First-principles data

Q: What does HSE06 give for a Ge vacancy near the Al2O3/Ge(001) interface (0.6 Å into the Ge from interface 1, the upper (001) face of Ge against Al2O3, at a site bonded to 2 Ge + 2 O) (remark: one site in one model; the defect moves or rebonds away from this site; its rebonding leaves an atom further out short of a bond; this method missed its lab check)?
A: The Fermi contact coupling of 73Ge at the atom carrying the most spin, charge state -3 is 5.3 MHz.